DFT results

Calculations on the Be–Ga complex (Be_Si–Ga_Si) in 4H-SiC (P63mc, hexagonal) (4H polytype, charge 0, spin 1/2, on the hexagonal site of Si and the hexagonal site of Si, about C1 symmetry, nucleus: Si with 4 C at 1.85 to 1.91 Å, 1.85 Å from the atom with the most spin) with PBEsol on HSE06 geometries (remark: not fully relaxed; probably depends on the cell's size) yield a net spin on the atom (in its Voronoi cell) of 0.004 electrons.
With r2SCAN on HSE06 geometries, we obtain for the W–O complex (W_Hf–O_i) in monoclinic HfO2 (charge +1, spin 1/2, about C1 symmetry, nucleus: Hf with 7 O at 2.05 to 2.27 Å, 3.05 Å from the atom with the most spin) (remark: this charge is never the stable one) a net spin on the atom (in its Voronoi cell) of -0.008 electrons.